r2SCAN50+SOC run on KLiCdO2 (C2/m) finished: theoretical band-gap energy = 5.69 eV
r2SCAN+rVV10 run on cubic perovskite TlNiF3, -2% (110) biaxial strain (remark: doubtful: the result may have an error that comes from the set-up or the analysis) finished: largest local spin magnetic moment μ_spin = 1.731 Bohr magnetons
MACE-MPA-0 (machine-learned potential) run on Mn2Ni4PtPd (Pmmm), +0.75% (001) biaxial strain finished: V/N = 12.9 Å3/atom
DFT-PBEsol run on Ca2FeRh3 (R-3m) (remark: not the ground state) finished: ρ = 7.260 g/cm³, mean nearest-neighbour distance = 2.675 Å, cell length a = 5.419 Å, unit cell dimension c = 12.00 Å, avg. NN distance at the Fe site (6 neighbors) = 2.539 Å
DFT-PBEsol run on Pd4Ag2ZnGa (P4/mmm) finished: V/N = 14.7 Å3/atom
DFT-HSE06 run on Hf3Zr2MnGaSb2 (Amm2), no spin finished: electronic density of states near the Fermi level (within about 0.4 eV) = 0.439 states/eV per atom, total energy relative to the ferromagnetically initialized calculation = 3373 meV per Mn atom
PET-OMat-S (machine-learned potential) run on B7As3Sb4 (R3), -2.4% (0001) biaxial strain finished: V/N = 15.7 Å3/atom
SCAN run on Ag2ZnO4 (I41/a) (remark: doubtful: it includes the strain energy of another functional's geometry) finished: E_form = -0.52 eV atom⁻¹